Calculated properties

Q: What does GGA-PBEsol give for Ga substituting for Ge in YAl2Ge2 in P-3m1 (1 in 12)?
A: The DOS near EF (about ±0.4 eV) is 0.293 states/eV per atom.